Compound	Space group	System	Theory	Remark	Fermi-contact hyperfine coupling a for silicon-29 [MHz]	²⁹Si anisotropic hyperfine parameter b (with A∥ = a + 2b) [MHz]
4H-silicon carbide	-	C on the Si site adjacent to a substitutional vanadium impurity at the Si site, 4H polytype, charge -1, spin 1, on the quasi-cubic site of Si and the quasi-cubic site of Si, about C1 symmetry, nucleus: Si with 4 C at 1.88 to 1.92 Å, 3.03 Å from the atom with the most spin	DD-PBE0 on HSE06 geometries	the isotropic part lacks core polarization	-16.4	-0.76
beta-silicon nitride	-	substitutional B impurity at the Si site adjacent to a substitutional Ge impurity at the Si site, charge 0, spin 1/2, about Cs symmetry, nucleus: Si with 4 N at 1.73 to 1.76 Å, 3.22 Å from the atom with the most spin, mean of 2 alike	DD-PBE0 on HSE06 geometries	the isotropic part lacks core polarization	4.42	-0.57
diamond cubic silicon	Fd-3m	substitutional Se atom adjacent to the Cl interstitial, charge 0, spin 1/2, about Cs symmetry, nucleus: Si with 4 Si at 2.35 to 2.36 Å, 4.65 Å from the atom with the most spin, mean of 2 alike	hybrid DFT (HSE06)	probably depends on the cell's size; sensitive to the k-mesh; the isotropic part lacks core polarization	-21.7	-0.18